Computed values

an adlayer of CO on Al-terminated NiAl(100), 1.0 nm² cell | rev-vdW-DF2 | work function at a coverage of 1.0 per nm² 4.33 eV | mean Bader charge per adsorbate at 1.0 per nm² -2.64 e | work function at a coverage of 3.0 per nm² 4.60 eV | mean Bader charge per adsorbate at 3.0 per nm² -2.58 e | work function at a coverage of 4.0 per nm² 4.81 eV | mean Bader charge per adsorbate at 4.0 per nm² -2.56 e
TiSi2(C54)(001), rearranged from the bare surface, at 3.8 adsorbed N per nm², lateral cell area of 1.57 nm² | rev-vdW-DF2//r2SCAN+rVV10 (remark: a rebuilt layer, which a real surface needn't reach) | E_vac − E_F 4.71 eV | modification-induced work function change, ΔΦ 0.13 eV
acac adsorbates on Ni2Al3(10-11) with Al termination, 1.93 nm² cell, acac: acetylacetonate | rev-vdW-DF2 (remark: at best metastable in rev-vdW-DF2; a forced packing, past saturation) | work function at a coverage of 4.1 per nm² 2.54 eV | mean Bader charge per adsorbate at 4.1 per nm² -1.75 e